## one antimony atom on an unsupported, defect-free monolayer of 1T-PtSe₂, adsorbed state, 48-atom supercell of the sheet
r2SCAN+rVV10 results
highest filled level relative to the vacuum (on the atom's side): -5.22 eV
lowest empty level relative to the vacuum (on the atom's side): -4.72 eV

## NH₂/NH-terminated β-Si₃N₄(0001) (6.0 NH₂/nm², 6.0 NH/nm²), etch step (*N)2(*NH)HfF + HF(g) + H2O(g) → (*N)2HfF2···*NH2 + H2O(g) (HF adding across the Hf-N back bond (to *NH), with H2O as the proton's relay; Hf in place of the reacting Si atom; the site also has a dative bond to *NH), 1.50 nm² surface cell
transition-state theory on rev-vdW-DF2//r2SCAN+rVV10 results
remark: r2SCAN+rVV10 missed its lab check on barriers
log10 of the rate constant of crossing the barrier in s⁻¹ (from the adsorbed state, 25 °C): 7.2
log10 of the rate constant of crossing the barrier in s⁻¹ (from the adsorbed state, 250 °C): 9.8
log10 of the rate constant of crossing the barrier in s⁻¹ (from the adsorbed state, 600 °C): 11.2

## hydrogenated amorphous silicon (a-Si:H) containing 10% hydrogen (H₁₂Si₁₀₈ supercell), one NH3 molecule, bottleneck in one amorphous cell, ringed by 12 Si atoms, centred 2.25 Å from the closest atom of the unperturbed matrix, shortest contact d(H–H) = 1.79 Å
r2SCAN on r2SCAN+rVV10 geometries results
remark: not checked against measurements; a learned potential made the glass; bonds of the glass change; for the intact gas, which may also react with the glass; another electronic state may be lower; a lower path may be missing; counted from a lower form of the glass
barrier to diffusion (highest point of the easiest path through the glass, relative to the lowest site): 3.90 eV

## Si(100)-(2×1):Cl with one Cl per dimer Si atom, one impact of a neutral 50 eV Ar atom, incident at 75° from the normal, on a line that passes 0.97 Å from Cl 1.9 Å above the top and 0.70 Å from Cl 1.9 Å above the top, slab at 0 K
r2SCAN molecular dynamics results
remark: not checked against measurements; one trajectory, not a mean
kinetic energy of the reflected Ar: 44.44 eV
share of its energy that the reflected Ar keeps: 88.9 %
exit angle of the reflected Ar (from the normal): 75 degrees
scattering angle of the reflected Ar (from its incident direction): 30 degrees

## amorphous InGaZnO₄ cooled from the melt at 3 K/ps, O atom (neighbours Ga at 1.83 Å (which has 4 O), Ga at 1.85 Å (4 O), Zn at 1.97 Å (4 O)), no defects, quench #3
r2SCAN ΔSCF results
remark: not checked against measurements; a learned potential made the glass
core-level O 1s binding-energy shift (relative to its element's mean in the defect-free film): 0.59 eV

## aqueous-phase rupture of the Si–O linkage by H2O in hafnium silicate modeled as the cluster Si(OH)₃-OHf(OH)₃, +3 explicit H2O, pure H2O, associative
ωB97M-V/SMD//B3LYP-D4 results
remark: this method missed its lab check; the metal has fewer neighbors than in many solids, so may react far more easily than its film; the metal may hold too few waters; forms with a further bridge, which can be much lower, were left out
Gibbs energy barrier at 25 °C (largest rise from the reactants or any minimum reached first): 74.9 kJ/mol
log10 of the Eyring rate per bond in s⁻¹ (25 °C, in pure water): -0.3

## α-AlF3 [R-3c], Hf on Al's site
DD-RSH-CAM results
remark: this charge state isn't settled
distance from the Hf atom to its nearest neighbour, F (charge -2): 1.99 Å
displacement of the Hf atom from the lattice site (charge -2): 0.61 Å
distance from the Hf atom to its nearest neighbour, F (charge -3): 1.99 Å
displacement of the Hf atom from the lattice site (charge -3): 0.68 Å

## polar Pca2₁ ZrO₂ containing Yb on 18.8% of cation sites together with compensating O-site vacancies on 4.69% of O sites, cell and ions relaxed to zero stress, single Zr₂₆Yb₆O₆₁ SQS cell, single-domain state, 1 along the long axis, 3 along P measured from the fluorite phase
r2SCAN+rVV10 results
remark: not checked against measurements; the polar phase is strongly distorted
elastic constant C44: 63 GPa
elastic constant C55: 63 GPa
elastic constant C66: 73 GPa